Calculated properties

[DFT (PBE)] tetragonal Ca2O6TiZr (space group I4/m, No. 87): maximum zone-centre vibrational frequency of the computational cell = 798.0 cm⁻¹
[DFT (PBEsol)] rock-salt HK: maximum zone-centre vibrational frequency of the computational cell = 651.4 cm⁻¹
[PET-MAD-S 1.6+D3(BJ) (machine-learned potential)] tetragonal STeZn2 (space group P-4m2, No. 115): maximum zone-centre vibrational frequency of the computational cell = 279.3 cm⁻¹, mixing energy relative to ZnTe and ZnS in the F-43m structure = 64.21 meV atom⁻¹
[r2SCAN meta-GGA] tetragonal AlInSe4Tl2 (space group I-42m, No. 121): maximum zone-centre vibrational frequency of the computational cell = 356.4 cm⁻¹